Task: estimate the r²SCAN+D3(BJ) result for Gd₂CuO₄ (gadolinium cuprate) (I4/mmm).
Answer: maximum site-projected spin moment 6.746 μ_B

Task: estimate the r²SCAN result for KSnAsCl2 (P-6m2) (remark: doubtful: it includes the strain energy of another functional's geometry).
Answer: enthalpy of formation -0.96 eV atom⁻¹